First-principles data

Calculations on the (100) surface plane of CuSmSb2 (space group P4/nmm, tetragonal) (thickness t = 4.3 Å) with DFT-PBEsol yield a mean nearest-neighbour distance of 2.745 Å, a film thickness (nucleus to nucleus) of 2.995 Å and a shortest interatomic distance d_min of 2.574 Å.

Calculations on the (010) surface of VNb2TaO8 (space group Imm2) (6.8 Å film) with MACE-MPA-0 (machine-learned potential) (remark: not the ground state) yield an E_surf of 0.52 J/m^2.

Calculations on a neutral vacant copper site (Va_Cu) (4-fold site) in Al2Cu2Ca (space group I4/mmm, tetragonal) (30 atoms per supercell) with DFT-PBEsol yield a density of states N(E) averaged over approximately EF ± 0.4 eV of 0.477 states/eV per atom.

Calculations on SnInAu5Co (space group Pm, monoclinic) with DFT-r2SCAN yield a density of states N(E) averaged over approximately EF ± 0.4 eV of 0.342 states/eV per atom, a spin polarization near the Fermi level of -14.28 % and a maximum atom-resolved spin moment of 1.954 μ_B.

With optB86b-vdW, we obtain for the (110) surface plane of ZnCo2Ge (space group P4/mmm, tetragonal) (thickness t = 8.0 Å) (remark: doubtful: it includes the strain energy of another functional's geometry) an E_surf of 1.53 J/m^2.

Calculations on the (010) surface plane of Bi2BaO6 (space group Fddd, orthorhombic) (thickness t = 6.1 Å) with optPBE-vdW yield an E_vac − E_CBM of 5.08 eV.

Calculations on the (001) surface plane of Pt12W (space group Im-3, cubic) (thickness t = 11.1 Å) with DFT-PBEsol yield a theoretical energy band gap of 0.00 eV.

Calculations on a palladium atom occupying a magnesium lattice site (Pd_Mg) in antifluorite dimagnesium carbide (with 6.25% palladium) with TASK (remark: doubtful: the moment doesn't fit the electron count, so bands are partly filled on this k-mesh) yield a theoretical maximum gap around the Fermi energy of 1.276 eV and a theoretical energy gap between occupied and unoccupied states of 0.000 eV.